{"compound": "Nb3C2", "space_group": "R-3m", "method": "r2SCAN meta-GGA", "formation energy [eV atom⁻¹]": -0.6}
{"compound": "tetragonal ZnSnBi2", "space_group": "I-42d", "method": "r2SCAN+rVV10", "formation energy [eV atom⁻¹]": 0.1}
{"compound": "Ti3Ru", "space_group": "Immm", "method": "r2SCAN meta-GGA", "formation energy [eV atom⁻¹]": -0.4}
{"compound": "hexagonal Tm6CoTe2", "space_group": "P-62m", "method": "r2SCAN meta-GGA", "formation energy [eV atom⁻¹]": -0.7}
{"compound": "rhombohedral Bi3GaSe6", "space_group": "R3m", "method": "r2SCAN+rVV10", "formation energy [eV atom⁻¹]": -0.4}
{"compound": "monoclinic CdAl4As4S", "space_group": "Cm", "method": "r2SCAN meta-GGA", "formation energy [eV atom⁻¹]": -0.6}
{"compound": "tetragonal SrAu2Al2", "space_group": "P4/nmm", "method": "r2SCAN meta-GGA", "formation energy [eV atom⁻¹]": -0.7}
{"compound": "InHf4N3", "space_group": "P63/mmc", "method": "r2SCAN meta-GGA", "formation energy [eV atom⁻¹]": -1.5}
{"compound": "orthorhombic Ca3PbSe4", "space_group": "Pmmm", "method": "HSEsol", "formation energy [eV atom⁻¹]": -1.8}
{"compound": "MgAlCrS4", "space_group": "Pnma", "method": "r2SCAN meta-GGA", "formation energy [eV atom⁻¹]": -1.3}
{"compound": "wurtzite AlAs", "space_group": "P63mc", "measured": "AlAs (cubic, F-43m): formation enthalpy = -116.3 kJ/mol (298 K)", "method": "HSE06+D3", "formation energy [eV atom⁻¹]": -0.5}
{"compound": "tetragonal La2SnO", "space_group": "P4/nmm", "method": "r2SCAN+rVV10", "formation energy [eV atom⁻¹]": -2.1}
{"compound": "orthorhombic Mn2CoSn3", "space_group": "Cmmm", "method": "r2SCAN meta-GGA", "formation energy [eV atom⁻¹]": 0.0}
{"compound": "tetragonal Ca2GaSnN", "space_group": "P4/mmm", "method": "HSE06 hybrid DFT", "formation energy [eV atom⁻¹]": -0.5}
{"compound": "tetragonal MnNi4", "space_group": "I4/m", "method": "r2SCAN meta-GGA", "formation energy [eV atom⁻¹]": -0.1}
{"compound": "orthorhombic HfTa2C2", "space_group": "Immm", "method": "r2SCAN meta-GGA", "formation energy [eV atom⁻¹]": -0.8}
{"compound": "orthorhombic FeB2", "space_group": "Pnma", "method": "r2SCAN meta-GGA", "formation energy [eV atom⁻¹]": -0.1}
{"compound": "hexagonal Zr2Fe3Si", "space_group": "P63/mmc", "method": "r2SCAN meta-GGA", "formation energy [eV atom⁻¹]": -0.5}
{"compound": "K12Au5Bi", "space_group": "Immm", "method": "r2SCAN meta-GGA", "formation energy [eV atom⁻¹]": -0.3}
{"compound": "triclinic TiTaSbO6", "space_group": "P-1", "method": "r2SCAN meta-GGA", "formation energy [eV atom⁻¹]": -2.7}
{"compound": "orthorhombic In5P3S3", "space_group": "Pmm2", "method": "r2SCAN meta-GGA", "formation energy [eV atom⁻¹]": -0.5}
{"compound": "naumannite (Ag2Se)", "measured": "formation enthalpy = -9 kcal/mol (298 K)", "method": "r2SCAN meta-GGA", "formation energy [eV atom⁻¹]": -0.1}
{"compound": "TiTe4", "space_group": "P4/mcc", "method": "r2SCAN+rVV10", "formation energy [eV atom⁻¹]": -0.5}
{"compound": "orthorhombic Cd3Hf2O7", "space_group": "Cmc21", "method": "r2SCAN meta-GGA", "formation energy [eV atom⁻¹]": -2.5}